DFT results

B2NSb in #156 by WC => density of states N(E) averaged over approximately EF ± 0.2 eV 0.238 states/eV per atom, mean Fermi speed 4.411 10⁵ m/s
Rh2Co4Ni in #44, ε_biax = -2.4% in the (100) plane, all other strains zero by PBE => density of states N(E) averaged over approximately EF ± 0.2 eV 1.292 states/eV per atom, spin polarization ratio near the Fermi energy -30.77 %, maximum atom-resolved spin moment 1.761 μ_B, strain energy per atom 23.06 meV atom⁻¹, average in-plane stress (tensile positive) -13.74 GPa
Pd2Ni2SiGe3 in #6, ε_biax = -3% in the (001) plane, all other strains zero by PBEsol => density of states N(E) averaged over approximately EF ± 0.2 eV 0.307 states/eV per atom, strain energy per atom 31.49 meV atom⁻¹, average in-plane stress (tensile positive) -12.65 GPa
Pt5HgP in P4/mmm by AM05 => density of states N(E) averaged over approximately EF ± 0.2 eV 0.453 states/eV per atom
InAlCO in #156, -1.2% (0001) biaxial strain by PBEsol (remark: doubtful: the average over energy may be far from the value at the Fermi level itself, and can even change the other way) => density of states N(E) averaged over approximately EF ± 0.2 eV 0.144 states/eV per atom
LiGaNb2O6 in Pmm2, at 8 GPa by r²SCAN => density of states N(E) averaged over approximately EF ± 0.2 eV 0.401 states/eV per atom
PdNi3Ag2Sn2 in #6 by revPBE => density of states N(E) averaged over approximately EF ± 0.2 eV 0.628 states/eV per atom
PbSiAs2 in R3m by rVV10 => density of states N(E) averaged over approximately EF ± 0.2 eV 0.189 states/eV per atom, mean Fermi speed 3.876 10⁵ m/s
ZrMoN2 in #166 by LAK => density of states N(E) averaged over approximately EF ± 0.2 eV 0.504 states/eV per atom, mean Fermi speed 4.876 10⁵ m/s
NbPtSe4 in P2/m, on the lattice of NbPtS4 by PBE+D3(BJ) => density of states N(E) averaged over approximately EF ± 0.2 eV 0.701 states/eV per atom
PtNi3Ge2Si2 in #6, +1.5% (001) biaxial strain by LDA => density of states N(E) averaged over approximately EF ± 0.2 eV 0.300 states/eV per atom
YZrS2 in #166, at p = 3 GPa by WC => density of states N(E) averaged over approximately EF ± 0.2 eV 0.467 states/eV per atom, mean Fermi speed 7.397 10⁵ m/s
PbTiN2 in #187 by PBE => density of states N(E) averaged over approximately EF ± 0.2 eV 0.726 states/eV per atom, mean Fermi speed 2.893 10⁵ m/s, spin polarization ratio near the Fermi energy 46.60 %, maximum atom-resolved spin moment 0.722 μ_B
LaRu2Si2 in #139 by WC => density of states N(E) averaged over approximately EF ± 0.2 eV 0.444 states/eV per atom
1T-titanium(IV) telluride by r²SCAN => density of states N(E) averaged over approximately EF ± 0.2 eV 0.396 states/eV per atom, mean Fermi speed 4.028 10⁵ m/s
Sc2ZnPb in P4/mmm by TPSS => density of states N(E) averaged over approximately EF ± 0.2 eV 0.629 states/eV per atom, mean Fermi speed 3.176 10⁵ m/s
YSc2N3 in #139 by PBEsol => density of states N(E) averaged over approximately EF ± 0.2 eV 0.025 states/eV per atom
nickel monoaluminide in #59 by PBE => density of states N(E) averaged over approximately EF ± 0.2 eV 0.634 states/eV per atom, mean Fermi speed 4.456 10⁵ m/s
PdCuAuAl in #216, at p = 5 GPa by LDA => density of states N(E) averaged over approximately EF ± 0.2 eV 0.310 states/eV per atom, mean Fermi speed 11.21 10⁵ m/s
L12 AuPd3 by WC => density of states N(E) averaged over approximately EF ± 0.2 eV 1.307 states/eV per atom
yttrium disilicide in #191 by LDA => density of states N(E) averaged over approximately EF ± 0.2 eV 0.579 states/eV per atom, mean Fermi speed 6.971 10⁵ m/s
Sn3Ge5 in #8, [010]–[100] shear strain: +4.5% by PBEsol => density of states N(E) averaged over approximately EF ± 0.2 eV 0.159 states/eV per atom
CoNiO3 in #148 by PBE => density of states N(E) averaged over approximately EF ± 0.2 eV 0.401 states/eV per atom, spin polarization ratio near the Fermi energy 95.83 %, maximum atom-resolved spin moment 0.841 μ_B
Ag2Nb2O3Se3 in #146, in the Na2Nb2O3Se3 lattice by optB86b-vdW => density of states N(E) averaged over approximately EF ± 0.2 eV 0.588 states/eV per atom
Mo2Fe in #69 by vdW-DF-C09 => density of states N(E) averaged over approximately EF ± 0.2 eV 0.696 states/eV per atom, mean Fermi speed 5.236 10⁵ m/s, spin polarization ratio near the Fermi energy 3.55 %, maximum atom-resolved spin moment 2.198 μ_B
OsNi2Si in #225 by AM05 => density of states N(E) averaged over approximately EF ± 0.2 eV 1.066 states/eV per atom, mean Fermi speed 2.031 10⁵ m/s
TaMn2Al in #225 by r²SCAN => density of states N(E) averaged over approximately EF ± 0.2 eV 0.681 states/eV per atom, mean Fermi speed 2.496 10⁵ m/s, spin polarization ratio near the Fermi energy -99.84 %, maximum atom-resolved spin moment 1.304 μ_B
Ta5As4 in I4/m by SCAN => density of states N(E) averaged over approximately EF ± 0.2 eV 0.339 states/eV per atom
IrPd2NiGe2 in #115, under uniaxial strain of -1.6% in the [001] direction by PBE => density of states N(E) averaged over approximately EF ± 0.2 eV 0.390 states/eV per atom, strain energy per atom 2.369 meV atom⁻¹, longitudinal stress in uniaxial tension (+) or compression (−) -3.040 GPa
La2FeScO6 in #123 by PBE => density of states N(E) averaged over approximately EF ± 0.2 eV 0.430 states/eV per atom, spin polarization ratio near the Fermi energy -77.30 %
RhCoCuAl in #216 by PBE => density of states N(E) averaged over approximately EF ± 0.2 eV 1.054 states/eV per atom, mean Fermi speed 2.401 10⁵ m/s, spin polarization ratio near the Fermi energy -76.83 %, maximum atom-resolved spin moment 0.997 μ_B
Cu2PH in #187, at p = 6 GPa by PBEsol => density of states N(E) averaged over approximately EF ± 0.2 eV 0.341 states/eV per atom, mean Fermi speed 6.739 10⁵ m/s